When rutile-phase GeO2 (space group P42/mnm) with 4.17% of the Ge atoms replaced by Mo (1.5×10²¹ cm⁻³) (periodic neutral impurities, r2SCAN lattice of the undoped host, spin-orbit coupling neglected) is calculated with TASK on r²SCAN geometries (remark: not checked against measurements), the magnetic moment per dopant atom is 2 Bohr magnetons, the on-site magnetic moment of molybdenum is 1.78 Bohr magnetons and the magnetic moment μNN on the neighbors of Mo is -0.07 Bohr magnetons.